According to r2SCAN+rVV10 with HSE06 band edges, tetragonal Cu2ZnGeSe4(101) grown on cubic CuI(110) has a band offset VBM(Cu2ZnGeSe4) − VBM(CuI) of -0.206 eV and a band offset CBM(Cu2ZnGeSe4) − CBM(CuI) of -1.97 eV.

At the r2SCAN+rVV10 with HSE06 band edges level, cubic K2PdCl6(111) grown on hexagonal MoTe2(0001) shows a band offset VBM(K2PdCl6) − VBM(MoTe2) of -1.61 eV and a band offset CBM(K2PdCl6) − CBM(MoTe2) of -0.679 eV.

According to r2SCAN+rVV10 with HSE06 band edges, cubic KCl(100) grown on cubic ScNiBi(100) has a band offset VBM(KCl) − VBM(ScNiBi) of -5.91 eV and a band offset CBM(KCl) − CBM(ScNiBi) of 0.479 eV.

According to r2SCAN+rVV10 with HSE06 band edges, cubic BAs(110) grown on cubic CaF2(110), lattice match 3 has a band offset VBM(BAs) − VBM(CaF2) of 5.73 eV and a band offset CBM(BAs) − CBM(CaF2) of -2.01 eV.

According to r2SCAN+rVV10 with HSE06 band edges, trigonal BaMg2As2(10-11) grown on orthorhombic Ba2PdF6(111), lattice match 2 has a band offset VBM(BaMg2As2) − VBM(Ba2PdF6) of 2.51 eV and a band offset CBM(BaMg2As2) − CBM(Ba2PdF6) of 0.0608 eV.

At the r2SCAN+rVV10 with HSE06 band edges level, orthorhombic Pb2OClF(111) grown on trigonal La2O3(0001) shows a band offset VBM(Pb2OClF) − VBM(La2O3) of 0.173 eV and a band offset CBM(Pb2OClF) − CBM(La2O3) of -1.76 eV.

According to r2SCAN+rVV10 with HSE06 band edges, F-43m InP(100) on P43212 ZnP2(001) has a band offset VBM(InP) − VBM(ZnP2) of 0.477 eV and a band offset CBM(InP) − CBM(ZnP2) of -0.266 eV.

At the r2SCAN+rVV10 with HSE06 band edges level, Fm-3m BaO(100) on Cmce BaSiN2(010) shows a band offset VBM(BaO) − VBM(BaSiN2) of -0.834 eV and a band offset CBM(BaO) − CBM(BaSiN2) of -1.74 eV.